DFT results

FeB-type manganese monoboride (space group Pnma), under biaxial strain of +2% in the (100) plane by PBEsol (remark: without LO-TO splitting) => top zone-centre optical mode 734 cm⁻¹
InAlP2 (space group I-42d), +3% biaxial strain in the (001) plane, other dimensions held by rVV10 (remark: without LO-TO splitting) => top zone-centre optical mode 385 cm⁻¹